r2SCAN-D4/SMD//B3LYP-D4 gives the aqueous cleavage of the Si-O bond of SiH2(GeH3)-OH (a cluster model of SiGe) by HF with H3O⁺ (3 further explicit waters, etchant at 1 mol/L, its parts already together, associative path) (remark: this method missed its lab check) a Gibbs energy of activation at 25 °C taken as the largest increase from the reactants or any preceding minimum of 45.8 kJ mol⁻¹ and a log₁₀(k_TST/s⁻¹) per bond (25 °C, [preassociated etchant] = 1 M) of 4.8.
r2SCAN-D4/SMD//B3LYP-D4 gives the aqueous cleavage of the Si-H bond of SiF3-H by acid hydrolysis with H3O⁺ (3 further explicit waters, etchant at 1 mol/L, associative path) (remark: this method missed its lab check; probably too high, as the hydronium must stay beside the bond) a Gibbs energy of activation at 25 °C taken as the largest increase from the reactants or any preceding minimum of 88.3 kJ mol⁻¹ and a base-10 logarithm of the per-bond Eyring rate in s⁻¹ at 25 °C and an etchant concentration of 1 mol L⁻¹ of -2.7.
ωB97M-V/C-PCM//B3LYP-D4 gives the aqueous cleavage of the Si-O bond of Si(CH3)2-O in the ring Si(CH3)2O(SiH2O)3 (a cluster model of a low-k organosilicate) by F⁻ (associative pathway, 3 additional explicit waters, etchant concentration 1 mol/L) (remark: this method missed its lab check) a Gibbs energy of activation at 25 °C taken as the largest increase from the reactants or any preceding minimum of 77.2 kJ mol⁻¹ and a base-10 logarithm of the per-bond Eyring rate in s⁻¹ at 25 °C and an etchant concentration of 1 mol L⁻¹ of -0.7.
ωB97M-V/SMD//B3LYP-D4 predicts that the aqueous cleavage of the Si-F bond of Si(SiH3)3-F (a cluster model of silicon after a halogen's etch) by HO2⁻ (keeping its O-O bond) (3 further explicit waters, etchant at 1 mol/L, an alternative to the lowest path found, associative path) (remark: this method missed its lab check; rough, as a constrained structure stands in for a saddle) has a Gibbs energy of activation at 25 °C taken as the largest increase from the reactants or any preceding minimum of 36.9 kJ mol⁻¹.